Calculated properties

compound & case & functional & remark & result \\
\hline
a-SiO$_2$ surface, OH coverage 4.1 nm⁻² & etch step (*O)3Si(OH) + HF(g) + NH3(g) → (*O)3SiF + H2O(g) + NH3(g) (HF replacing OH, with NH3 as the proton's relay), 1.45 nm² cell, Si site starting with 1.59, 1.61, 1.64 and 1.65 Å bonds to O & ωB97M-V//r²SCAN+rVV10 & not checked against measurements; one patch of a glass that a learned potential made; one site of one small amorphous model; the surface is metastable, as it has a lower form & coadsorption energy of the two molecules before reaction (negative = bound) -1.61 eV; ΔE (separated reactants → separated products) -0.33 eV; E(adsorbed products) − E(separated reactants) -1.48 eV; ΔE$_{des}$ for both gaseous products 1.15 eV \\
Si(100)-(2×1):H,OH in which every dimer carries one OH and one H and every OH sits on the same side of the row & etch step (*Si)2(*SiH)Si(OH) + HF(g) + H2O(g) → (*Si)2SiF(OH) + *SiH2 + H2O(g) (HF breaking the Si-Si dimer bond, with H2O as the proton's relay), cell area 1.18 nm² & rev-vdW-DF2//r²SCAN+rVV10 & not checked against measurements & coadsorption energy of the two molecules before reaction (negative = bound) -1.14 eV; ΔE (separated reactants → separated products) -1.35 eV \\
β-Si3N4(0001) with 6.0 OH and 6.0 NH per nm² & etch step (*N)2(*NH)SiF + HF(g) + NH3(g) → (*N)(*NH)SiF2 + *NH + NH3(g) (HF breaking the Si-N back bond (to *N), with NH3 as the proton's relay), 1.50 nm² cell & HSE06-D3(BJ)//r²SCAN+rVV10 with a ωB97M-V cluster correction & not checked against measurements; the surface is metastable, as it has a lower form & coadsorption energy E$_{coads}$ of both reactant molecules (negative = bound) -1.22 eV; ΔE$_{rxn}$ with reactants and products at infinite separation 0.00 eV; final-state energy relative to the separated reactants (products still adsorbed) -0.39 eV \\
OH/H-terminated Si$_{0.5}$Ge$_{0.5}$(100) (OH on Si and H on Ge in each dimer, alternating sides of the row) & etch step (*Ge)(*GeH)(*Si)Si(OH) + H2O(g) + H2O(g) → (*Ge)(*Si)Si(OH)2 + *GeH2 + H2O(g) (H2O breaking the Si-Ge dimer bond, with a second H2O as the proton's relay), scission of the 2.46 Å bond at the Si center initially coordinated by one O (1.66 Å), one Si (2.36 Å) and two Ge (2.40, 2.46 Å), 1.22 nm² cell & HSE06-D3(BJ)//r²SCAN+rVV10 with a ωB97M-V cluster correction & not checked against measurements; one random arrangement of the alloy & coadsorption energy E$_{coads}$ of both reactant molecules (negative = bound) -1.18 eV; ΔE$_{rxn}$ with reactants and products at infinite separation -1.08 eV; final-state energy relative to the separated reactants (products still adsorbed) -1.72 eV; desorption energy of the gas-phase product 0.64 eV \\
Ge(110) with a single hydrogen atom chemisorbed on each first-layer germanium atom & etch step (*Ge)(*GeH)2GeH + H2O(g) + H2O(g) → (*Ge)(*GeH)GeH(OH) + *GeH2 + H2O(g) (H2O breaking the Ge-Ge chain bond, with a second H2O as the proton's relay), in-plane cell area of 1.36 nm² & RPBE//r²SCAN+rVV10 & not checked against measurements & coadsorption energy E$_{coads}$ of both reactant molecules (negative = bound) -0.08 eV; ΔE$_{rxn}$ with reactants and products at infinite separation 1.47 eV; final-state energy relative to the separated reactants (products still adsorbed) 1.38 eV; desorption energy of the gas-phase product 0.09 eV \\